DFT results

Crystal  System  Method  Remark  Result
(101) surface of α-cristobalite SiO2 with 4.9 Q³ silanols per nm²  reaction Al-O-H* + ZrCl4 → Al-O-ZrCl3* + HCl (next cycle's ligand exchange; following O-H* + AlMe3 → O-AlMe2* + CH4 and then O-AlMe2* + H2O → O-AlMe(OH)* + CH4 and then O-AlMe(OH)* + H2O → O-Al(OH)2* + CH4; the grafted Al is bonded to one O and one OH of the surface), A_cell = 1.63 nm²  RPBE//r2SCAN+rVV10  r2SCAN+rVV10 missed its lab check on barriers; the starting surface has a lower form  forward barrier from the adsorbed state 0.82 eV; ΔE_TS (vs. separated reactants) 0.44 eV; reverse barrier from the adsorbed products 0.17 eV; overall E_a (max. rise from any state to a later state, incl. desorption) 0.82 eV
hydrogen-terminated germanium (110) with one Ge-H bond per top-layer atom  etch step (*Ge)(*GeH)Ge(OH)2 + HF(g) → (*Ge)GeF(OH)2 + *GeH2 (HF breaking the Ge-Ge chain bond; once the site has reacted with 1 H2O), A_cell = 1.36 nm²  RPBE//r2SCAN+rVV10  r2SCAN+rVV10 missed its lab check on barriers; a higher saddle may lie on the way  forward barrier from the adsorbed state 1.82 eV; ΔE_TS vs. isolated reactants 1.52 eV; activation energy of the reverse reaction 0.73 eV